Calculated properties

Calculations on the (100) face of ordered Ba0.75Sr0.25O (space group Pm-3m, No. 221) with r²SCAN yield a surface energy γ of 0.4 J m⁻². Calculations on the (10-1) face of monoclinic Sr2CaWO6 with r²SCAN yield a surface energy γ of 1.2 J m⁻². With r²SCAN, we obtain for the (110) surface of MgGa2SnN4 (space group I-42m) a surface energy γ of 1.9 J m⁻². Calculations on the (130) face of Hf4TaN4H (space group I4/m, No. 87) with GGA-PBEsol yield a surface energy γ of 1.8 J m⁻². Calculations on the (111) surface of DyIn3O6 (space group Pcca) with r²SCAN yield a surface energy γ of 1.0 J m⁻². Calculations on the (100) face of Cd2Cr3IrS8 (space group P4_332, No. 212) with r²SCAN (remark: may be polar) yield a surface energy γ of 0.9 J m⁻². Calculations on the (12-1) surface of UO2(SeO3) (space group P21/m) with r2SCAN+D4 (remark: perhaps lowered by a distortion) yield a surface energy γ of 0.6 J m⁻². With r²SCAN, we obtain for the (01-12) face of Ni4O7 (space group P3m1, No. 156) (remark: may be polar) a surface energy γ of 0.7 J m⁻². Calculations on the (100) face of kyawthuite (BiSbO4) (space group C2/c, No. 15) with r²SCAN yield a surface energy γ of 0.7 J m⁻². With r²SCAN, we obtain for the (110) surface of KBiO(SO4) (space group P-1) a surface energy γ of 0.3 J m⁻². Calculations on the (101) face of TlSe2 (space group I4/mcm, No. 140) with r²SCAN yield a surface energy γ of 0.2 J m⁻². With r2SCAN+rVV10, we obtain for the (100) face of PdAs2 (space group Pnnm, No. 58) a surface energy γ of 1.1 J m⁻². Calculations on the (100) face of Ag24PdS7Br8 (space group P-1, No. 2) with r²SCAN (remark: perhaps lowered by a distortion) yield a surface energy γ of 0.1 J m⁻². With r²SCAN, we obtain for the (010) surface of jeppeite (K2Ti6O13) (space group C2/m) a surface energy γ of 0.8 J m⁻². Calculations on the (120) surface of MgNiIr5CdB2 (space group Cmmm) with r²SCAN yield a surface energy γ of 2.1 J m⁻². Calculations on the (0001) face of ScCo3Al6Si2 (space group P6/mmm, No. 191) with r²SCAN yield a surface energy γ of 1.0 J m⁻².